At the DFT (PBEsol) level, the neutral titanium self-interstitial (Ti_i) in hexagonal CInTiZr (space group P-6m2) (32-atom host supercell, chemical potentials taken from the elemental phases) shows a formation energy of 4.00 eV. According to SevenNet-l3i5 (machine-learned potential), hexagonal LaPt2Zn3 (space group P6/mmm) has an elastic Debye temperature of 229.8 K.